Calculated properties

When S substituting for Cl in HCdOCl in P63mc (on 1 of 8 sublattice sites) is calculated with PET-OMat-S (machine-learned potential), the energy of substitution is 2.6 eV.

We ran DFT-PBE on Ti substituting for Nb (site 2 of 3) in TaNb3C3 in R3m (+1.5% biaxial strain in the (0001) plane (indexed on the ordered cell), 1 in 12) and found that its energy of substitution is -0.1 eV.

We ran DFT-r2SCAN on P substituting for Se (next to 1 Mg and 3 Zn) in MgZnSe2 in P3m1 (-0.8% biaxial strain in the (0001) plane, 1/18 doping) (remark: doubtful: it includes the strain energy of another functional's geometry) and found that its energy of substitution is 2.6 eV.

When Cu substituting for Mg in BaMg2P2 in P-3m1 (on 1 of 12 sublattice sites) is calculated with DFT-PBEsol, the energy of substitution is 2.0 eV.

When C substituting for N (next to 3 Hf and 3 Ti) in HfZr2TiN4 in R3m (on 1 of 16 sublattice sites) is calculated with MACE-MPA-0 (machine-learned potential), the energy of substitution is 1.4 eV.

We ran PBE+D3(BJ) on Mo substituting for Nb in SbNbS4 in P3m1 (on 1 of 4 sublattice sites) and found that its energy of substitution is 1.2 eV.

We ran DFT-PBEsol on As substituting for Ge in Co4GeSi3 in R3 (on 1 of 4 sublattice sites) and found that its energy of substitution is 0.4 eV.

We ran DFT-r2SCAN on B substituting for Si in Si4C3Ge in P-43m (on 1 of 32 sublattice sites) and found that its energy of substitution is 1.7 eV.

When S substituting for As (site 3 of 4) in Ga5AlAs6 in R3 (1 in 12) is calculated with DFT-PBE, the energy of substitution is 0.3 eV.

We ran revPBE+D3(BJ) on As substituting for C (site 1 of 2) in Si3C2Ge in P21 (on 1 of 8 sublattice sites) (remark: doubtful: it includes the strain energy of another functional's geometry) and found that its energy of substitution is 1.9 eV.

When Sb substituting for S (site 1 of 2) in Hg2SSe in P3m1 (1 in 8) is calculated with DFT-r2SCAN, the energy of substitution is 1.4 eV.

When Ag substituting for Pd (8-fold site) in CaPd5 in P6/mmm (on 1 of 30 sublattice sites) is calculated with MACE-MPA-0 (machine-learned potential), the energy of substitution is 0.1 eV.

When Bi substituting for Mg (site 2 of 3) in Mg5ZnO6 in Cmmm (on 1 of 10 sublattice sites) is calculated with DFT-r2SCAN (remark: doubtful: it includes the strain energy of another functional's geometry), the energy of substitution is 8.9 eV.

When Sn substituting for Sb in Nb6BiSb in Pm-3 (on 1 of 4 sublattice sites) is calculated with MACE-MPA-0 (machine-learned potential), the energy of substitution is 0.4 eV.

When Zn substituting for Au (next to 5 In and 3 Sb) in Au2In3Sb in R3m (on 1 of 8 sublattice sites) is calculated with MACE-MPA-0 (machine-learned potential), the energy of substitution is 0.6 eV.

When Se substituting for S in NbSnS2 in P63/mmc (on 1 of 16 sublattice sites) is calculated with PBE+rVV10L (remark: doubtful: it includes the strain energy of another functional's geometry), the energy of substitution is 0.6 eV.

When Li substituting for Mg in dolomite-type MgCdC2O6 (on 1 of 4 sublattice sites) is calculated with SevenNet-0 (machine-learned potential), the energy of substitution is 2.8 eV.

We ran PET-OMat-S+D3(BJ) (machine-learned potential) on Cu substituting for Zn in MgZnO2 in P4/mmm (-1.5% biaxial strain in the (001) plane, 1/8 doping) and found that its energy of substitution is 2.0 eV.

When Hf substituting for vanadium in ZnV2O6 in C2 (on 1 of 8 sublattice sites) is calculated with DFT-r2SCAN (remark: doubtful: it includes the strain energy of another functional's geometry), the energy of substitution is 0.1 eV.

When substitutional C (site 2 of 2) in R8 Si in R-3 (on 1 of 32 sublattice sites) is calculated with DFT-r2SCAN (remark: doubtful), the energy of substitution is 1.7 eV.

We ran DFT-r2SCAN on Sn substituting for Si (8-fold site) in Ca5Si3 in Fmmm (1 in 12) and found that its energy of substitution is -0.9 eV.

We ran PET-MAD-S 1.6 (machine-learned potential) on Si substituting for Ge in B20 CoGe in P213 (on 1 of 16 sublattice sites) and found that its energy of substitution is -0.8 eV.

When Sb substituting for Te in ZnTe (on 1 of 16 sublattice sites) is calculated with DFT-PBEsol, the energy of substitution is 1.4 eV.

We ran SevenNet-0 (machine-learned potential) on Al substituting for Si in Si4Ge3C in P-43m (on 1 of 16 sublattice sites) and found that its energy of substitution is -0.1 eV.